Calculated properties

formula; theory; intrinsic Seebeck coefficient along the a axis at 900 K [μV K⁻¹]; intrinsic Seebeck coefficient along the c axis at 900 K [μV K⁻¹]
kesterite-type Cu2ZnSnS4; HSE06 with spin–orbit coupling; -396; -352